Crystal & Space group & Case & Theory & Remark & Result \\
\hline
Si(001)-(2×1):H at an in-plane strain of +3.0% & - & reaction PH3(g) + H* → PH2* + H2(g) (exchange with a surface group; the two bonds swap partners) at a surface Si atom, 2.51 nm² cell & ωB97M-V//r²SCAN+rVV10 & not checked against measurements & adsorption energy prior to reaction, negative for binding -0.33 eV; energy of reaction between isolated reactants and isolated products -0.20 eV; energy change from separated reactants to products still adsorbed on the surface -0.24 eV; energy needed to release the adsorbed product into the gas phase 0.04 eV \\
Zr + NH$_2$ dissociation channel of the isolated Zr(NH$_2$) molecule & - & - & B2GP-PLYP-D3(BJ)//ωB97X-D3(BJ) & not checked against measurements; a ground state's spin is unsure; spin-contaminated; an atom's spin-orbit lowering may be too small & BDE at 0 K 3.93 eV \\
tantalum & Im$\bar{3}$m, No. 229 & interstitial Cu (Cu$_\text{i}$) diffusion & RPBE on r²SCAN geometries & not checked against measurements; activation energies built on it missed their lab check & 3D migration barrier 0.03 eV \\
sellaite (magnesium fluoride) & - & Cu in an interstitial position (Cu$_\text{i}$), with the pure elements as reservoirs & r²SCAN with HSE06 band edges & a lower state may be missing; not checked against measurements & midgap formation energy 3.24 eV; ground-state defect charge for E$_F$ − E$_V$ = E$_g$/2 1 e \\
zinc-blende GaP & F-43m & interstitial Fe & r²SCAN with HSE06 band edges & a lower state may be missing; less sure for a partly filled d or f shell & double donor level (2+/+) above E$_v$ 0.37 eV; double donor level (2+/+) below E$_c$ 1.89 eV; donor level (+/0) above E$_v$ 1.37 eV; donor ionization energy (+/0) 0.89 eV \\
(111) CaF$_2$ & - & ligand transfer F* + SiCl4 → Cl* + SiFCl3, which hands Cl to a top Ca atom (originally bonded to 7 F), 1.52 nm² cell & HSE06-D3(BJ)//r²SCAN+rVV10 & not checked against measurements & pre-reaction adsorption energy, negative for a bound state -0.66 eV; E$_{rxn}$, isolated reactants to isolated products -0.76 eV; reaction energy with products still adsorbed, relative to the separated reactants -1.27 eV; energy of the desorbed gaseous product relative to its adsorbed state 0.51 eV \\
InGaZnO4 (R3m) with Sb on 25% of the Ga sites (3.1×10²¹ cm⁻³) & - & crystal with Ga and Zn in separate layers, periodic array of neutral dopants, at the undoped r2SCAN lattice, no spin-orbit coupling & HSE06 on r²SCAN geometries & not checked against measurements & computed mean energy of the Sb s level in the gap (above the valence band edge) 2.14 eV; computed bottom of the Sb s level in the gap (above the valence band edge) 1.96 eV; computed top of the Sb s level in the gap (above the valence band edge) 2.35 eV; filling of the Sb s level in the gap 100 %; share on Sb of the Sb s level in the gap 34 % \\
Re$_7$B$_3$ & P6$_3$mc, No. 186 & r2SCAN structure & r²SCAN + spin-orbit coupling & - & G/A (ballistic) across (0001) 0.466 ×10¹⁵ S/m²; G/A (ballistic) across (10$\bar{1}$0) 0.433 ×10¹⁵ S/m²; G/A (ballistic) across (11$\bar{2}$0) 0.432 ×10¹⁵ S/m²; G/A (ballistic) across (10$\bar{1}$1) 0.454 ×10¹⁵ S/m² \\